First-principles data

r2SCAN predicts that SnHf2 (Cmmm) (biaxially strained by +2% in the (100) plane) has a maximum first-shell Hf–neighbour separation r_max of 3.311 angstrom and a lattice strain perpendicular to the (100) planes of -2.188 %.
r2SCAN predicts that HfO2 (Pca21) has a maximum first-shell Hf–neighbour separation r_max of 2.244 angstrom.